Simulation summary

[r²SCAN] Zn₃InAlO₆ in R3m, no. 160: D_calc = 5.72 g/cm³, formation energy ΔEcp relative to the most competing phases = 34 meV/atom, cohesive energy = 4.53 eV/atom
[r²SCAN] Mn₂Fe₃Ga₃ in C2/m, no. 12: formation energy from the elements = -0.13 eV/atom
[r²SCAN] (1 0 1)-oriented RbTl₃O₅ surface in Pnma, no. 62, on: cation: ΔE_ads(H₂O) at a metal/metalloid cation site = -1.02 eV, ΔE_ads(NH₃) at a metal/metalloid cation site = -0.68 eV
[r²SCAN] Sc₃Co₂Ge₃ in Cmcm, no. 63: shear elastic modulus = 73 GPa, elastic modulus (E) = 181 GPa
[r²SCAN] ScNi4Zn in F-43m: magnetic moment = 0.00 Bohr magnetons per atom
[r²SCAN] α-disodium disilicate: activation energy for hole hopping = 0.42 eV
[r2SCAN+rVV10] In₂S₃ (indium sulphide) in R3̄c, no. 167: formation energy from the elements = -0.77 eV/atom; vs expt.: In2S3 (SOL-A): formation enthalpy -85 kcal/mol (298 K)
[r2SCAN, against HSE06's band edges] BaTa₂O₆ (barium metatantalate) in P3̄1m, no. 162, Ba-site vacancy (VBa): donor energy level below the bottom of the conduction band = 4.72 eV
[r²SCAN] SiO₂ (silicon dioxide) in P6₂22, no. 180: theoretical E_gap = 6.29 eV; vs expt.: SiO2 (phase not stated): band gap 9.0 eV (300 K)
[HSE] Mg₁₆Hf₇TaO₃₂ in C2/m, no. 12: theoretical E_gap = 1.73 eV
[r²SCAN] Ba₂YNiPO₃ in P4/nmm, no. 129: magnetic moment = 0.00 Bohr magnetons per atom
[r2SCAN+rVV10] monoclinic Sr₂ScSbO₆, neutral Sc-site vacancy (VSc): vacancy-induced change in total magnetic moment = 1 μB
[r²SCAN] AuInTe2 in I-42m, (001) surface (remark: on (001), next to Au): dissociative adsorption barrier of gas-phase H₂ (r2SCAN) = 1.032 eV, H₂ dissociated-state energy with the fragments next to each other (r2SCAN meta-GGA) = 0.83 eV, r2SCAN transition-state energy for H₂ dissociation = 1.03 eV
[HSE06+D3] orthorhombic zinc silicon nitride in Pna2₁, no. 33: theoretical minimum direct band gap = 5.35 eV, D_calc = 5.02 g/cm³
[r2SCAN+rVV10] A15 V3Ir in Pm-3n, (321) surface: γ_surf = 3.72 J/m2
[r²SCAN] GaPb₄ in I4/m, no. 87: volume = 29.0 Å³ per atom
[r²SCAN] Sc₂Ti₂O₇ in Fd3̄m, no. 227: D_calc = 4.21 g/cm³, formation energy ΔEcp relative to the most competing phases = 88 meV/atom, cohesive energy = 6.86 eV/atom
[r²SCAN] Ba2Ti5O9 in P4/mmm (remark: the magnetic order is undecided): highest magnetic moment on any atom = 0.35 μB, saturation magnetic polarisation Js = 0.02 T, abs(P(EF)) = 37 %, min(E_non-FM) − EFM = -4 meV per magnetic atom
[r²SCAN] (0 1 2)-oriented K₃GaS₃ surface in P2₁/c, no. 14: γ_surf = 0.27 J/m2
[r²SCAN] (101̄0)-oriented BaPd₃Sn₂ surface in P6mm, no. 183: γ_surf = 0.68 J/m2
[r²SCAN] Sc₂C (discandium carbide) in P3̄m1, no. 164: formation energy from the elements = -0.55 eV/atom
[r²SCAN] BiGaO3 in Pcca: D_calc = 7.79 g/cm³, formation energy ΔEcp relative to the most competing phases = 16 meV/atom, cohesive energy = 4.41 eV/atom
[r²SCAN] FePtSb₄ in P2/m, no. 10: magnetic moment = 0.00 Bohr magnetons per atom
[r2SCAN+DMFT at 600 K with a fixed double counting] V₂MnSi₆ in C222, no. 21, double counting: fixed, kelvin: 600: magnetic-ion PDOS normalized to the total DOS at the poorer DMFT gap edge (0 when the gap is absent or determined by a wide band) = 0.00 %